AuAg3 (space group C2/m, No. 12), (010) surface, film 7.2 angstroms in thickness
functional: PBEsol
surface energy: 1.21 J/m2

alpha-HgS, Mo incorporated on the Hg sublattice, 1-in-12 replacement
functional: rVV10
remark: doubtful: the moment doesn't fit the electron count, so bands are partly filled on this k-mesh
calculated gap between filled and empty levels: 0.000 eV

Ba3SiO5 (space group I4/mcm, No. 140), Mo incorporated on the Si sublattice, 1-in-4 replacement
functional: r²SCAN
substitution energy: 5.45 eV

Cd3Zn2SSe4 (space group R3m), (11-20) surface, 8.3 Å film
functional: PBEsol
calculated smallest direct gap: 1.555 eV